First-principles data

Crystal	Space group	Theory	Result
Al₂Pt₂Ca	No. 129	r2SCAN meta-GGA	orbital-resolved DOS at EF for Ca 3d (eV⁻¹ per Ca atom) 0.46; orbital-resolved DOS at EF for Pt 5d (eV⁻¹ per Pt atom) 0.23; orbital-resolved DOS at EF for Al 3p (eV⁻¹ per Al atom) 0.53
MgPtF6	R-3	r2SCAN meta-GGA	electron band mass 5.60 m_e